Simulation summary

| Compound | Symmetry | System | Theory | Remark | Result |
|---|---|---|---|---|---|
| monoclinic NbTaAs$_2$Se$_2$ | C2/c | - | PET-OMat-S (machine-learned potential) | - | bulk modulus K 107 GPa |
| CsSrCl3 | P4/mbm | I substituting for Cl (2-fold site), 1 in 18 | r2SCAN meta-GGA | - | calculated largest energy gap near the Fermi level 5.389 eV; calculated energy gap between occupied and unoccupied states 5.389 eV |
| tetragonal TiZr$_3$N$_4$ | I4/mmm | (100) facet, 6.7 Å thick film | DFT-LDA | doubtful: it includes the strain energy of another functional's geometry | surface energy σ 1.8 J/m2 |
| monoclinic Al$_2$InB$_2$As$_5$ | Cm | (010) facet, 3.8 Å thick film | HSE06 hybrid DFT | - | surface energy σ 0.5 J/m2 |
| tetragonal Pb$_2$SeTe | I4$_1$/amd | (101) facet, 11.2 Å thick film | TASK | - | VBM depth below vacuum 4.6 eV |
| tetragonal In$_5$AgCa$_2$ | I4/mmm | neutral indium vacancy (V$_{\mathrm{In}}$) (next to 4 Ca and 8 In), periodic cell with 32 atoms | r²SCAN+SOC | - | D(E) averaged from about 0.4 eV below to about 0.4 eV above E$_F$ 0.465 states/eV per atom |
| monoclinic Ru$_5$MoW$_2$Ta$_2$ | P2/m | substitutional cobalt impurity at the ruthenium site (Co$_{\mathrm{Ru}}$) (next to 2 Mo, 5 Ru, 2 Ta and 4 W), 1 in every 15 substituted | r2SCAN meta-GGA | - | a 6.872 angstrom; cell parameter along the b axis 2.949 angstrom; lattice constant c 7.511 angstrom; mean distance between the dopant and its 13 nearest neighbours 2.825 angstrom; ΔV$_{atom}$/V$_{atom}$ -0.794 % |
| trigonal V$_{15}$ZrC$_8$S$_8$ | P3m1 | - | DFT (PBEsol) | - | D(E) averaged from about 0.4 eV below to about 0.4 eV above E$_F$ 0.683 states/eV per atom |
| monoclinic AlGa$_5$As$_5$Sb | Pm | substitutional lead impurity at the aluminum site (Pb$_{\mathrm{Al}}$), 1 in every 4 substituted | r2SCAN meta-GGA | - | substitutional energy 2.0 eV |
| triclinic BiCdRbBr$_5$Cl | P1 | - | PET-OMAD-S (machine-learned potential) | - | aggregate shear-wave velocity V$_S$ 1.009 km/s; Debye temperature from elastic constants 101.2 K |
| tetragonal CuMoTiHf | P4mm | (110) facet, 9.1 Å thick film | DFT (PBEsol) | - | surface energy σ 2.2 J/m2 |
| tetragonal PtNb$_2$ | P4/nmm | - | HSE06 hybrid DFT | - | D(E) averaged from about 0.4 eV below to about 0.4 eV above E$_F$ 0.654 states/eV per atom |
| ScAsSe | Pnma | (001) surface, 18.1 Å film | HSE06 hybrid DFT | - | surface energy σ 0.7 J/m2 |
| triclinic Ga$_4$In$_4$Se$_7$Te | P1 | substitutional thallium impurity at the indium site (Tl$_{\mathrm{In}}$) (site 1 of 4), 1 in every 8 substituted | HSE06+D3(BJ) | - | calculated largest energy gap near the Fermi level 0.572 eV; calculated energy gap between occupied and unoccupied states 0.572 eV |
| monoclinic Sn$_3$Ba$_2$O$_8$ | C2/m | (110) facet, 17.1 Å thick film | MACE-MPA-0 (machine-learned potential) | - | surface energy σ 0.8 J/m2 |
| tetragonal Co$_2$SrPAs | I4mm | (100) facet, 5.7 Å thick film | r2SCAN meta-GGA | doubtful | E$_{vac}$ − E$_F$ 3.7 eV |
| monoclinic Al$_3$Ga$_2$Mg$_2$ | C2/m | (110) facet, 11.2 Å thick film | vdW-DF3-opt1 | doubtful: it includes the strain energy of another functional's geometry | surface energy σ 1.0 J/m2 |
| tetragonal Ga$_2$InAs$_2$Sb | I$\bar{4}$m2 | - | DFT (PBEsol) | without LO-TO splitting | ω$_{max}$(Γ) 237 1/cm |
| tetragonal HgCdTe$_2$ | I$\bar{4}$2d | (110) facet, 11.5 Å thick film | HSE06 hybrid DFT | - | mean nearest-neighbour distance 2.795 angstrom; film thickness (nucleus to nucleus) 9.681 angstrom; minimum distance between any two atoms 2.766 angstrom |
| monoclinic AgRbS$_3$ | C2/c | (001) facet, 10.5 Å thick film | r2SCAN meta-GGA | - | surface energy σ 0.1 J/m2 |
| Hf3Zn2In | P4/mmm | - | PET-OMat-S (machine-learned potential) | - | polycrystalline shear modulus in the Voigt-Reuss-Hill approximation 41.79 GPa; VRH Young's modulus 110.3 GPa; c$_{11}$ 138.9 GPa; c$_{12}$ 87.38 GPa; c$_{13}$ 83.48 GPa; c$_{33}$ 132.5 GPa |
| monoclinic MoO2Rb2S2(001) | C2/c | 4.2 Å film | r2SCAN meta-GGA | - | calculated band-gap energy 2.9 eV |
| tetragonal BiSn$_4$La$_3$ | I4/mcm | - | r2SCAN meta-GGA | - | a 8.780 angstrom; lattice constant c 12.66 angstrom |
| SrRhAs | P213 | (001) surface, 6.5 Å film | optB88-vdW | - | E$_{vac}$ − E$_F$ 3.5 eV |
| cubic GaMn$_2$Mo | Fm$\bar{3}$m | - | r2SCAN meta-GGA | doubtful | a 6.132 angstrom; density 7.937 g/cc; mean nearest-neighbour distance 2.655 angstrom; minimum distance between any two atoms 2.655 angstrom |
| tetragonal NiLaCa$_2$Ba | P4/mmm | neutral antisite lanthanum on the barium sublattice (La$_{\mathrm{Ba}}$), periodic cell with 30 atoms | r²SCAN+SOC | - | D(E) averaged from about 0.4 eV below to about 0.4 eV above E$_F$ 0.920 states/eV per atom |
| rhombohedral TaSiC$_2$ | R3m | neutral carbon vacancy (V$_{\mathrm{C}}$) (site 6 of 8), periodic cell with 48 atoms | r2SCAN meta-GGA | - | mean radial displacement of the defect's first coordination shell (positive outward) -0.228 angstrom; displacement d$_{max}$ of the most displaced host atom 0.254 angstrom |
| LaPtPdIn | P63mc | (10-10) surface, 12.0 Å film | r²SCAN+SOC | - | D(E) averaged from about 0.2 eV below to about 0.2 eV above E$_F$ 0.574 states/eV per atom |
| In$_3$Rh$_2$ | - | slab cut parallel to the (0001) plane, roughly 11 Å in thickness, outermost In sites occupied by Al | r2SCAN meta-GGA | - | D(E) averaged from about 0.2 eV below to about 0.2 eV above E$_F$ 0.497 states/eV per atom |
| Hf2TiSe3Te3 | P3m1 | Sb substituting for Te (site 1 of 3), 1 in 12 | HSE06+D3(BJ) | - | D(E) averaged from about 0.4 eV below to about 0.4 eV above E$_F$ 0.162 states/eV per atom |
| cubic AlIrFeNb | F$\bar{4}$3m | (110) facet, 8.6 Å thick film | PET-OMat-S (machine-learned potential) | - | surface energy σ 2.0 J/m2 |
| hexagonal CuKTe | P6$_3$/mmc | (11$\bar{2}$0) facet, 6.6 Å thick film | HSE06 hybrid DFT | - | calculated E$_g$ (direct) 2.604 eV |